Simulation summary

With DFT-HSE06, we obtain for the (11-20) surface of Sc4Ru2ZnGa [R-3m] (11.4 Å film) a work function of 3.8 eV.
Calculations on a sheet of CoTeI [Pmmn] (1 layer) with r2SCAN+rVV10 yield a work function of 5.3 eV.
Calculations on the ordered W1.5Mo0.5Cr (101) surface [P4/mmm, #123] (thickness t = 8.7 Å) with DFT-PBEsol yield a work function of 4.2 eV.
With DFT-PBEsol, we obtain for the CaCo2Si2 (100) surface [I4/mmm, #139] (thickness t = 9.6 Å) a work function of 4.2 eV.
With DFT (LDA), we obtain for the SrPtIn (001) surface [P2_13, #198] (thickness t = 14.0 Å) a work function of 3.9 eV.
With DFT-r2SCAN, we obtain for the Ti4CoSn (101) surface [P4/mcc, #124] (thickness t = 6.0 Å) a work function of 4.0 eV.
With DFT-HSE06, we obtain for a (100) film of BaMgAu2Zn (thickness ≈ 9 Å, Cd substituted for the outermost Au) a work function of 3.1 eV.
With WC, we obtain for the (110) surface of pyrite-type GeN2 [Pa-3] (8.3 Å film) a work function of 5.0 eV.
With DFT-HSE06, we obtain for the (110) surface of Ca3AgIn2 [P4/mmm] (10.5 Å film) a work function of 3.0 eV.
With DFT-PBEsol, we obtain for the TaFePt2 (100) surface [I4/mmm, #139] (thickness t = 3.8 Å) a work function of 4.9 eV.
Calculations on the LaAgSb2 (100) surface [P4/nmm, #129] (thickness t = 8.8 Å) with WC (remark: doubtful) yield a work function of 3.9 eV.
With DFT (LDA), we obtain for a neutral missing chlorine atom (v_Cl) in a sheet of RuTlOCl4 (supercell of 28 atoms) (remark: doubtful) a work function of 6.5 eV.
Calculations on the La6PS5 (010) surface [C2/m, #12] (thickness t = 6.2 Å) with DFT-HSE06 yield a work function of 2.1 eV.
Calculations on the BaSrSi (100) surface [Pnma, #62] (thickness t = 12.6 Å) with BLYP yield a work function of 1.7 eV.
With DFT-r2SCAN, we obtain for the Ni8Sb (001) surface [I4/mmm, #139] (thickness t = 7.2 Å) a work function of 4.9 eV.
Calculations on the Ti2MoCu (110) surface [P4/mmm, #123] (thickness t = 6.7 Å) with DFT (LDA) yield a work function of 4.2 eV.
Calculations on a (001) film of manganese dioxide (MnO2) (with a thickness of about 10 Å) with BEEF-vdW (remark: not the ground state; doubtful) yield a work function of 7.1 eV.
Calculations on the Sc4FeRh3 (100) surface [I4/mmm, #139] (thickness t = 6.7 Å) with DFT-PBEsol yield a work function of 4.1 eV.
Calculations on a sheet of tantalum ditelluride (TaTe2) [P-6m2, #187] (1-layer slab) with r2SCAN+D3(BJ) yield a work function of 5.0 eV.
Calculations on the BaSrPdAg (110) surface [F-43m, #216] (thickness t = 13.5 Å) with DFT-PBEsol yield a work function of 2.3 eV.
With v2-sregTM, we obtain for the (101) surface of MoCo3Al2 [P4/mmm] (5.2 Å film) a work function of 4.2 eV.
Calculations on sulfur replacing selenium (S_Se) in a sheet of Sn2Te2Se (1-in-7 replacement) with DFT-HSE06 yield a work function of 4.9 eV.
With r2SCAN+D3(BJ)-ATM+SOC, we obtain for the BaAu2GaAl (100) surface [I-4m2, #119] (thickness t = 8.9 Å) a work function of 3.5 eV.
Calculations on a sheet of NbPtSeSTe2 with DFT (LDA) (remark: doubtful) yield a work function of 4.7 eV.
Calculations on the CaHg2 (11-20) surface [P6/mmm, #191] (thickness t = 7.3 Å) with TASK yield a work function of 3.2 eV.
With DFT-r2SCAN, we obtain for a (110) film of CoGaGe (about 10 Å thick (on the ordered crystal's own axes), with Mn for the outermost Co) a work function of 4.1 eV.
With TM, we obtain for the (11-20) surface of Ti4Ru [R-3m] (4.4 Å film) a work function of 4.3 eV.
Calculations on the YSc2ZrSb2 (100) surface [I4mm, #107] (thickness t = 6.2 Å) with DFT-r2SCAN yield a work function of 3.4 eV.
Calculations on the FeNi4Al (100) surface [C2/m, #12] (thickness t = 11.4 Å) with DFT-r2SCAN yield a work function of 4.4 eV.
With HISS, we obtain for the (11-20) surface of AlSnS2 [R-3m] (3.5 Å film) a work function of 5.1 eV.
With DFT-HSE06, we obtain for the (010) surface of NbW4Mo [Amm2] (7.9 Å film) a work function of 4.0 eV.
With DFT-PBEsol, we obtain for the ScPt4Al3 (11-20) surface [R-3m, #166] (thickness t = 6.4 Å) a work function of 4.5 eV.